r2SCAN+rVV10 gives Cs2AgF3 [Immm, No. 71] a magnetic moment per atom of 0.00 μB/atom.